[PBEsol ΔSCF on r2SCAN+rVV10 geometries] 0.5 ML O(3-fold hollow)/Mo(110)-(2×1), C atom (in C4H9S; bonded to 2 H, C and S) of reacted BuSH (split into C4H9S (on Mo) and H (on Mo)), surface coverage 0.89 nm⁻² (remark: its lab check passed, but had no case like this; other products may be lower): E_B(C 1s) (E_F = 0, calibrated to one experimental line) = 284.67 eV
[ωB97M-V/SMD//B3LYP-D4] fourth transition state in the aqueous cleavage of the Si-O bond of SiF2-O in the ring SiF2O(SiH2O)4 (a cluster model of SiO2) by F⁻, 3 further explicit waters, etchant at 1 mol/L, associative path; at this point: Si-O breaks: WBI of the Si–O bond to the leaving group = 0.04, IAO partial charge of the central Si = 1.98 e, IAO-derived partial atomic charge on the O being displaced = -0.91 e